Calculated properties

HfO2 (space group P42/nmc)
functional: r2SCAN meta-GGA
formation enthalpy: -3.75 eV atom⁻¹
observed: HfO2 (phase not stated): formation enthalpy = -271.1 kcal/mol (298 K)

La2Sc3S6 (space group C2/m)
functional: r2SCAN+rVV10
volume: 22.3 Å³ per atom

MgAl3SiP5 (space group P1)
functional: r2SCAN meta-GGA
net spin moment: 0.00 μ_B/atom

α-germanium monosulfide
functional: r2SCAN+rVV10
shear elastic modulus: 33 GPa
elastic modulus (E): 77 GPa

Ba6SrCa2Al6O18 (space group #166), temperature: 600
functional: r2SCAN meta-GGA
lattice thermal conductivity along the c axis at 600 K (BTE, r2SCAN): 1.10 W/(m·K)

Cs4Al2O4(O2) (space group #12)
functional: r2SCAN0
remark: without LO-TO splitting
highest phonon wavenumber at q = 0 (without LO–TO splitting): 924 cm^-1

La4Al3 (space group #139)
functional: r2SCAN meta-GGA
energy width of the hyperbolic regime: 0.00 eV
CIELAB chroma: 2
L*: 83
CIE a*: 0.00
CIELAB yellow-blue coordinate b*: -2
minimum plasma energy over polarizations: 1.30 eV

MgGeN2 (space group I-42d), temperature: 300, mass of: Mg, mass: 9.0
functional: Boltzmann equation in r2SCAN, with Mg's mass set to 9
share of κ_lat due to interband phonon tunnelling at 300 K (r2SCAN, Boltzmann equation, mass substitution on one element): 0.37 %
r2SCAN BTE 4ph share of heat-carrying phonon scattering at T = 300 K with mass substitution on one element: 1.4 %
mean free path above which phonons carry half of the heat at 300 K (Boltzmann transport equation, r²SCAN, altered mass for one element): 220.3 nm
lattice thermal conductivity along the a axis at 300 K from the Boltzmann transport equation in r2SCAN with the atomic mass of one element changed: 68.68 W/(m·K)
b-axis lattice thermal conductivity at 300 K (BTE, r2SCAN) with the atomic mass of one element changed: 68.68 W/(m·K)
κph ∥ c (300 K, phonon BTE, DFT-r2SCAN, modified mass for one element): 82.70 W/(m·K)

marcasite-type ruthenium diarsenide (space group #58)
functional: r2SCAN meta-GGA
shear elastic modulus: 119 GPa
elastic modulus (E): 288 GPa

ZnGa2SnAs4 (space group #121)
functional: HSE06 hybrid DFT
calculated bandgap: 0.95 eV

HfReSi (space group #189)
functional: r2SCAN meta-GGA
net spin moment: 0.00 μ_B/atom

CuAuAs2Te2 (space group #9)
functional: r2SCAN+rVV10
volume: 23.9 Å³ per atom

Al6Si6B7N7Se6 (space group P3)
functional: r2SCAN+rVV10
formation enthalpy: -0.93 eV atom⁻¹

TaNb2Ga (space group P42/mmc)
functional: r2SCAN meta-GGA
formation enthalpy: -0.20 eV atom⁻¹

ruthenium monosilicide (space group #187)
functional: r2SCAN meta-GGA
formation enthalpy: -0.52 eV atom⁻¹
observed: RuSi (phase not stated): formation enthalpy = -67 kJ/mol (298 K)

Ba4Pt (space group #166)
functional: r2SCAN+rVV10, from the Fermi surface
average plasma frequency ωp: 0.85 eV